Calculated properties

crystal; system; method; remark; result
dehydrated a-SiO2 (1.4 free OH nm⁻², strained and exposed Si); reaction O-H* + SiMe3(NMe2) → O-SiMe3* + HNMe2 (SiMe3(NMe2) = (dimethylamino)trimethylsilane), 1.45 nm² supercell; r²SCAN+rVV10; "one patch of a glass that a learned potential made; the slab has a lower form"; "H-N distance at the transition state (a bond that the reaction forms) 1.03 Å; Si-O distance at the transition state (a bond that the reaction forms) 2.29 Å; O-H distance at the transition state (a bond that the reaction breaks) 1.87 Å; lower bound on the transition state's imaginary frequency 81 cm-1"
amorphous HfO2 surface with an OH density of 6.7 nm⁻²; "reaction O-H* + O-Hf(NEtMe)3* → (O)2Hf(NEtMe)2* + HNEtMe (later ligand exchange; following O-H* + Hf(NEtMe)4 → O-Hf(NEtMe)3* + HNEtMe; the grafted Hf is bonded to two O and one OH of the surface), 1.19 nm² surface cell"; r²SCAN+rVV10; one patch of a glass that a learned potential made; "H-N distance at the transition state (a bond that the reaction forms) 1.47 Å; O-H distance at the transition state (a bond that the reaction breaks) 1.11 Å; Hf-N distance at the transition state (a bond that the reaction breaks) 2.18 Å; lower bound on the transition state's imaginary frequency 321 cm-1"
Mo (110), bare; "reaction C6H6N* + H2 → aniline + H* at a full inhibitor layer of aniline (bound by aniline → C6H6N* + ½ H2; 2.6 per nm²), 1.54 nm² supercell"; r²SCAN+rVV10; -; "H-N distance at the transition state (a bond that the reaction forms) 1.53 Å; H-H distance at the transition state (a bond that the reaction breaks) 1.92 Å; N-Mo distance at the transition state (a bond that the reaction breaks, shorter of two) 2.14 Å; N-Mo distance at the transition state (a bond that the reaction breaks, longer of two) 2.51 Å; C-Mo distance at the transition state (a bond that the reaction breaks, shortest of 9) 2.18 Å; C-Mo distance at the transition state (a bond that the reaction breaks, longest of 9) 2.65 Å"
TiN(100) (clean surface); "reaction triazole → C2H2N3* + H* (by N-H scission, with the H going to the surface's N; triazole = 1,2,4-triazole), 1.16 nm² supercell"; r²SCAN+rVV10; -; "H-N distance at the transition state (a bond that the reaction forms) 1.30 Å; N-H distance at the transition state (a bond that the reaction breaks) 1.29 Å; lower bound on the transition state's imaginary frequency 1088 cm-1"
hydroxylated bixbyite In2O3(111) with 3.4 bridging OH/nm²; "reaction O-H* + O-Sn(NMe2)3* → (O)2Sn(NMe2)2* + HNMe2 (later ligand exchange; following O-H* + Sn(NMe2)4 → O-Sn(NMe2)3* + HNMe2; the grafted Sn is bonded to one O of the surface), 1.78 nm² surface cell"; r²SCAN+rVV10; the saddle covers only a later part of the step; "H-N distance at the transition state (a bond that the reaction forms) 1.02 Å; Sn-O distance at the transition state (a bond that the reaction forms) 2.53 Å; O-H distance at the transition state (a bond that the reaction breaks) 3.92 Å; In-N distance at the transition state (a bond that the reaction breaks) 5.59 Å; Sn-N distance at the transition state (a bond that the reaction breaks) 2.40 Å; lower bound on the transition state's imaginary frequency 67 cm-1"
(OH + H)/Si(100)-(2×1) at one pair per dimer with all OH along the same edge of the row; reaction O-H* + SiH3(NiPr2) → O-SiH3* + HNiPr2 (first ligand exchange), 1.18 nm² supercell; r²SCAN+rVV10; -; "H-N distance at the transition state (a bond that the reaction forms) 1.06 Å; Si-O distance at the transition state (a bond that the reaction forms) 2.39 Å; O-H distance at the transition state (a bond that the reaction breaks) 1.60 Å; Si-N distance at the transition state (a bond that the reaction breaks) 1.86 Å"
hydroxylated monoclinic ZrO2(-111) with 4.5 bridging OH/nm²; "reaction O-H* + O-Hf(C5H5)(NMe2)2* → (O)2Hf(C5H5)(NMe2)* + HNMe2 (later ligand exchange; following O-H* + HfCp(NMe2)3 → O-Hf(C5H5)(NMe2)2* + HNMe2; the grafted Hf is bonded to two O of the surface), 1.33 nm² surface cell"; r²SCAN+rVV10; -; "H-N distance at the transition state (a bond that the reaction forms) 1.41 Å; O-H distance at the transition state (a bond that the reaction breaks) 1.13 Å; Hf-N distance at the transition state (a bond that the reaction breaks) 2.25 Å; lower bound on the transition state's imaginary frequency 363 cm-1"
NH2/NH-terminated β-Si3N4(0001) (6.0 NH2 nm⁻², 6.0 NH nm⁻²); reaction N-H* + Ta(NtBu)(NEt2)3 → N-Ta(NtBu)(NEt2)2* + HNEt2 (first ligand exchange), 1.50 nm² surface cell; r²SCAN+rVV10; -; "H-N distance at the transition state (a bond that the reaction forms) 1.32 Å; Ta-N distance at the transition state (a bond that the reaction forms) 2.46 Å; N-H distance at the transition state (a bond that the reaction breaks) 1.32 Å; Ta-N distance at the transition state (a bond that the reaction breaks) 2.24 Å; lower bound on the transition state's imaginary frequency 1255 cm-1"
hydroxylated α-Al2O3(0001) surface (15.3 bridging OH nm⁻²); reaction O-H* + SiMe3(NC4H8) → O-SiMe3* + pyrrolidine (first ligand exchange), 1.37 nm² surface cell; r²SCAN+rVV10; -; "H-N distance at the transition state (a bond that the reaction forms) 1.03 Å; Si-O distance at the transition state (a bond that the reaction forms) 1.87 Å; O-H distance at the transition state (a bond that the reaction breaks) 2.20 Å; Si-N distance at the transition state (a bond that the reaction breaks) 1.95 Å; lower bound on the transition state's imaginary frequency 32 cm-1"
amorphous Si2N2O (1.7 NH2/nm², 3.4 OH/nm², 3.4 NH/nm²); reaction aniline → NHPh* + H* (by N-H scission, opening one of the surface's Si-N bonds), 1.18 nm² supercell; r²SCAN+rVV10; "one patch of a glass that a learned potential made; the slab has a lower form"; "H-N distance at the transition state (a bond that the reaction forms) 1.25 Å; N-Si distance at the transition state (a bond that the reaction forms) 2.01 Å; N-H distance at the transition state (a bond that the reaction breaks) 1.34 Å; N-Si distance at the transition state (a bond that the reaction breaks) 1.97 Å; lower bound on the transition state's imaginary frequency 1292 cm-1"
Cu2O(100) with 5.6 bridging OH/nm² (model of native copper oxide); "reaction C6H6N* + H2 → aniline + H* at a full inhibitor layer of aniline (bound by aniline + OH* → C6H6N* + H2O; 4.2 per nm²), 1.43 nm² supercell"; r²SCAN+rVV10; -; "H-N distance at the transition state (a bond that the reaction forms) 1.49 Å; H-Cu distance at the transition state (a bond that the reaction forms) 1.65 Å; H-H distance at the transition state (a bond that the reaction breaks) 0.91 Å; N-Cu distance at the transition state (a bond that the reaction breaks, shorter of two) 1.88 Å; N-Cu distance at the transition state (a bond that the reaction breaks, longer of two) 2.95 Å; lower bound on the transition state's imaginary frequency 613 cm-1"
otherwise clean GaN(10-10); "reaction OH* → O* + H* (decomposition of an adsorbed fragment; the group's H moves to a surface N atom that is three or more bonds from its site, and its O atom bonds to a surface Ga atom that is two bonds from its site) at two bonded surface atoms (Ga-OH and N-H), 1.32 nm² cell"; r²SCAN+rVV10; -; "H-N distance at the transition state (a bond that the reaction forms) 1.04 Å; O-Ga distance at the transition state (a bond that the reaction forms) 2.94 Å; O-H distance at the transition state (a bond that the reaction breaks) 2.04 Å; lower bound on the transition state's imaginary frequency 134 cm-1"
amorphous WO3, OH coverage 4.1 nm⁻² (native WOx model); reaction O-H* + Ru(EtCp)(NC4H4) → O-Ru(EtCp)* + pyrrole (Ru(EtCp)(NC4H4) = (ethylcyclopentadienyl)(pyrrolyl)ruthenium), 1.46 nm² supercell; r²SCAN+rVV10; one patch of a glass that a learned potential made; "H-N distance at the transition state (a bond that the reaction forms) 1.03 Å; Ru-O distance at the transition state (a bond that the reaction forms) 2.54 Å; O-H distance at the transition state (a bond that the reaction breaks) 2.81 Å; Ru-N distance at the transition state (a bond that the reaction breaks) 2.72 Å; Ru-C distance at the transition state (a bond that the reaction breaks, shortest of 4) 2.16 Å; Ru-C distance at the transition state (a bond that the reaction breaks, longest of 4) 2.67 Å"
model Ru native oxide: disordered RuO2 overlayer on Ru(0001), 3.8 OH per nm²; reaction O-H* + Hf(NMe2)4 → O-Hf(NMe2)3* + HNMe2 (Hf(NMe2)4 = tetrakis(dimethylamido)hafnium), 1.57 nm² supercell; r²SCAN+rVV10; one patch of a glass that a learned potential made; "H-N distance at the transition state (a bond that the reaction forms) 1.02 Å; Hf-O distance at the transition state (a bond that the reaction forms) 2.83 Å; O-H distance at the transition state (a bond that the reaction breaks) 2.15 Å; Hf-N distance at the transition state (a bond that the reaction breaks) 2.39 Å; lower bound on the transition state's imaginary frequency 22 cm-1; zero-point correction to the transition-state energy (relative to the separated reactants) 0.13 eV"
hexagonal La2O3(0001) hydroxylated to 10.0 OH/nm²; reaction O-H* + Hf(NMe2)4 → O-Hf(NMe2)3* + HNMe2 (first ligand exchange), 1.20 nm² surface cell; r²SCAN+rVV10; -; "H-N distance at the transition state (a bond that the reaction forms) 1.43 Å; Hf-O distance at the transition state (a bond that the reaction forms) 2.19 Å; O-H distance at the transition state (a bond that the reaction breaks) 1.13 Å; Hf-N distance at the transition state (a bond that the reaction breaks) 2.38 Å; lower bound on the transition state's imaginary frequency 287 cm-1"
AlN(0001), with NH2 on three in four of the top Al atoms and NH3 on the rest; reaction N-H* + SiMe2(NMe2)2 → N-SiMe2(NMe2)* + HNMe2 (SiMe2(NMe2)2 = bis(dimethylamino)dimethylsilane), 1.00 nm² cell; r²SCAN+rVV10; the polar slab has an unscreened field; "H-N distance at the transition state (a bond that the reaction forms) 1.07 Å; Si-N distance at the transition state (a bond that the reaction forms) 2.26 Å; N-H distance at the transition state (a bond that the reaction breaks) 1.69 Å; Si-N distance at the transition state (a bond that the reaction breaks) 2.05 Å; lower bound on the transition state's imaginary frequency 104 cm-1; zero-point correction to the transition-state energy (relative to the separated reactants) 0.14 eV"